DFT results

| formula | symmetry | functional | remark | net magnetization [μB/atom] |
|---|---|---|---|---|
| orthorhombic Mn$_2$Ir$_3$B$_2$ | Cmmm, #65 | r²SCAN | - | 0.00 |
| trigonal Li$_3$Mg$_6$Sb$_3$N$_2$ | P$\bar{3}$m1, #164 | r²SCAN+rVV10 | - | 0.00 |
| rhombohedral CuSc$_3$O$_6$ | R3, #146 | r²SCAN | the magnetic order is undecided | 0.20 |
| rhombohedral LiInTe$_2$ (lithium indium ditelluride) | R$\bar{3}$m, #166 | r²SCAN+rVV10 | - | 0.00 |
| Li12AgTi5Si6O29 | P4mm | r²SCAN | - | 0.00 |
| trigonal Fe$_2$AgGe | P$\bar{3}$, #147 | r²SCAN | the magnetic order is undecided | 1.20 |
| orthorhombic CoV$_2$N$_3$ | Amm2, #38 | GGA-PBEsol | - | 0.22 |
| FeCoP | F-43m | r²SCAN | - | 0.00 |
| Fe6O8(OH)2·H2O | C2 | r²SCAN+U+rVV10 | - | 0.00 |
| orthorhombic Mg$_2$InC | Cmmm, #65 | r²SCAN | - | 0.00 |
| tetragonal CaF$_2$ (calcium difluoride) | I4/mmm, #139 | r²SCAN | - | 0.00 |
| orthorhombic Co$_2$Sn$_2$Ge | Fmmm, #69 | r²SCAN | - | 0.00 |
| WBi3 | P2/m | r²SCAN+rVV10 | - | 0.00 |
| tetragonal NaSrNbVO$_6$ | I4$_1$22, #98 | r²SCAN | - | 0.10 |
| orthorhombic BiNi$_3$O$_6$ | Pbcm, #57 | r²SCAN+U+rVV10 | the magnetic order is undecided | 0.30 |
| orthorhombic V$_7$W$_2$Ge | Cmmm, #65 | r²SCAN | - | 0.00 |
| tetragonal WPt$_3$ | I4/mmm, #139 | r²SCAN | - | 0.00 |
| tetragonal CoMnO$_4$ | I4$_1$md, #109 | r²SCAN | - | 0.17 |
| hexagonal Hf$_3$GeC$_2$ | P6$_3$/mmc, #194 | revTPSS | - | 0.00 |
| monoclinic LaYTa$_2$O$_8$ | C2, #5 | r²SCAN | - | 0.00 |
| monoclinic RhNb$_3$O$_{10}$ | Pm, #6 | r²SCAN | - | 0.00 |
| monoclinic HfWRu | P2$_1$/m, #11 | r²SCAN | - | 0.00 |
| InSnBSe5 | P1 | r²SCAN+rVV10 | - | 0.00 |
| orthorhombic CsRb$_2$NaGe$_2$Si$_2$ | Pnma, #62 | r²SCAN | - | 0.00 |